scalar-relativistic r2SCAN predicts that an isolated pair of neutral Sc and Xe atoms (lowest electronic state found) has an energy spacing of the two most stable electronic configurations identified at an interatomic distance of 2.2 Å of 0.01 eV, an energy spacing of the two most stable electronic configurations identified at an interatomic distance of 2.4 Å of 0.05 eV, an energy spacing of the two most stable electronic configurations identified at an interatomic distance of 2.6 Å of 0.07 eV, an energy spacing of the two most stable electronic configurations identified at an interatomic distance of 2.8 Å of 0.08 eV, an energy spacing of the two most stable electronic configurations identified at an interatomic distance of 3 Å of 0.09 eV and an energy spacing of the two most stable electronic configurations identified at an interatomic distance of 3.25 Å of 0.09 eV.